DFT results

Calculations on the AlH3* + CuCl* → AlH3Cl* + Cu* step on the (001) facet of the η2 phase of CuAl with Al/Cu termination, Miller indices referred to axes b < c < a with harmonic transition-state theory on RPBE//rev-vdW-DF2 (remark: a lower path, on which other bonds change too, may exist) yield a lg(kf/s⁻¹) at 200 °C, site-normalised, unit coverages of 4.1, a lg(kf/s⁻¹) at 300 °C, site-normalised, unit coverages of 5.6, a lg(kf/s⁻¹) at 400 °C, site-normalised, unit coverages of 6.6 and a log₁₀(k_−1/s⁻¹), reverse step, per site with θ = 1 for each reacting adsorbate, T = 300 °C of 5.8.
Calculations on the reaction Zr(Cp)* → Zr(cyclo[CCHCHCHCH])* + H* on Al-terminated D023-ZrAl3(110) with harmonic transition-state theory on rev-vdW-DF2 (remark: this method missed its lab check on barriers) yield a log10(k1/s⁻¹), forward step, T = 200 °C of -4.6, a log10(k1/s⁻¹), forward step, T = 300 °C of -1.7, a log10(k1/s⁻¹), forward step, T = 400 °C of 0.4 and a log₁₀(k_−1/s⁻¹), reverse step, per site with θ = 1 for each reacting adsorbate, T = 300 °C of 2.9.
With harmonic transition-state theory on rev-vdW-DF2, we obtain for the reaction Ni(tmeda)Cl2* → Ni(CH3N(CH3)CH2CHN(CH3)CH3)Cl2* + H* on Al/Ni-terminated NiAl(110) precovered with 7.3 CH3 per nm² (1.64 nm² cell, tmeda: tetramethylethylenediamine) (remark: this method missed its lab check on clean surfaces' barriers; may be too fast, as any rise to the separated fragments isn't counted) a log10(k1/s⁻¹), forward step, T = 200 °C of -15.2, a log10(k1/s⁻¹), forward step, T = 300 °C of -10.2, a log10(k1/s⁻¹), forward step, T = 400 °C of -6.7 and a log10 of the probability of reaction per impinging gas molecule at 300 °C, provided the layer does not block it of -17.8.
Calculations on the elementary step NH3(ads) + I(ads) → NH2(ads) + HI(ads) on NiSi(010) (Ni/Si termination, axes b < a < c) with harmonic transition-state theory on rev-vdW-DF2 (remark: this method missed its lab check on barriers) yield a lg(kf/s⁻¹) at 200 °C, site-normalised, unit coverages of -1.8, a lg(kf/s⁻¹) at 300 °C, site-normalised, unit coverages of 0.8, a lg(kf/s⁻¹) at 400 °C, site-normalised, unit coverages of 2.7 and a log₁₀(k_−1/s⁻¹), reverse step, per site with θ = 1 for each reacting adsorbate, T = 300 °C of 10.8.
With harmonic transition-state theory on rev-vdW-DF2, we obtain for the reaction CC(O)CCO* → CC(C)O* + CO* on Ir(100) (remark: this method missed its lab check on barriers) a log10(k1/s⁻¹), forward step, T = 200 °C of 9.0, a log10(k1/s⁻¹), forward step, T = 300 °C of 9.8, a log10(k1/s⁻¹), forward step, T = 400 °C of 10.3 and a log₁₀(k_−1/s⁻¹), reverse step, per site with θ = 1 for each reacting adsorbate, T = 300 °C of 3.0.
With harmonic transition-state theory on r2SCAN+rVV10//rev-vdW-DF2, we obtain for SiH3N(CH3)2* → SiH2N(CH3)2* + H* on CoSi2(111), Si-terminated, 1.8 PF3 nm⁻² precoverage (in-plane cell area 1.12 nm²) (remark: the same calculation in rev-vdW-DF2 missed its lab check on clean surfaces' barriers; may be too fast, as any rise to the separated fragments isn't counted) a log10(k1/s⁻¹), forward step, T = 200 °C of 9.3, a log10(k1/s⁻¹), forward step, T = 300 °C of 9.9 and a log10(k1/s⁻¹), forward step, T = 400 °C of 10.3.
Calculations on the reaction Hf(CH3O)(MeCp)2* → Hf(CH3O)(MeCp)* + (MeCp)* on Si-terminated HfSi(210) (axes b < c < a) with harmonic transition-state theory on r2SCAN+rVV10//rev-vdW-DF2 (remark: the same calculation in rev-vdW-DF2 missed its lab check on barriers; DFT didn't follow the whole path) yield a log10(k1/s⁻¹), forward step, T = 200 °C of 6.1, a log10(k1/s⁻¹), forward step, T = 300 °C of 7.3, a log10(k1/s⁻¹), forward step, T = 400 °C of 8.3 and a log₁₀(k_−1/s⁻¹), reverse step, per site with θ = 1 for each reacting adsorbate, T = 300 °C of 3.9.
Calculations on conversion of surface-bound cyclo[C(CH3)(O)CHCHCHCH] to cyclo[C(CH3)(O)CHCCHCH] by O adatoms, with OH* as co-product, on Rh(100) with harmonic transition-state theory on RPBE//rev-vdW-DF2 yield a lg(kf/s⁻¹) at 200 °C, site-normalised, unit coverages of -2.2, a lg(kf/s⁻¹) at 300 °C, site-normalised, unit coverages of 0.4, a lg(kf/s⁻¹) at 400 °C, site-normalised, unit coverages of 2.2 and a log₁₀(k_−1/s⁻¹), reverse step, per site with θ = 1 for each reacting adsorbate, T = 300 °C of 3.8.